DFT results

We ran DFT-HSE06 on orthorhombic Hf₂AlSi₂ (Immm, #71) (+0.8% biaxial strain in the (010) plane) and found that its volume is 16.8 Å3/atom.
When CuPSe (Pmn21) is calculated with revTPSS (remark: doubtful: it includes the strain energy of another functional's geometry), the formation energy is 0.04 eV/atom.
We ran DFT-HSE06 on cubic MgTiZnPt (F4̄3m, #216) and found that its theoretical energy band gap is 0.00 eV.
When orthorhombic CdHg₃S₃Te (Pmn2₁, #31) is calculated with DFT-r2SCAN, the formation energy is -0.34 eV/atom.
When monoclinic SrBiBS₄ (C2/m, #12) (-2.4% biaxial strain in the (100) plane) is calculated with DFT-PBEsol (remark: without LO-TO splitting), the highest phonon wavenumber at q = 0 (without LO–TO splitting) is 919 1/cm.
We ran rMGGAC on monoclinic CaTl₂I₄ (C2/m, #12) (-2.4% uniaxial strain along [010]) and found that its theoretical energy band gap is 3.00 eV.
We ran DFT-HSE06 on tetragonal Sr₄SbPBr₂ (I4̄m2, #119) and found that its formation energy is -1.68 eV/atom.
When monoclinic tin dibromide (SnBr₂) (C2/m, #12) (at 4 GPa) is calculated with GLLB-SC, the theoretical energy band gap is 2.30 eV. In experiments on SnBr2 (Pnma) at ambient pressure, the band gap is 3.4 eV.
We ran DD-RSH-CAM on RbKLi2Se2 (P4mm) (-1.5% biaxial strain in the (110) plane) and found that its theoretical energy band gap is 4.45 eV.
When trigonal CsLiPtF₆ (P312, #149) (on the lattice of RbLiPtF6) is calculated with DFT (LDA), the theoretical energy band gap is 2.61 eV.
When cubic cesium cadmium trichloride (Pm3̄m, #221) is calculated with DFT (LDA), the harmonic mean of the directional hole effective masses is 0.525 m0.
We ran DFT-r2SCAN on LaIr2 (Fd-3m) and found that its formation energy is -0.81 eV/atom.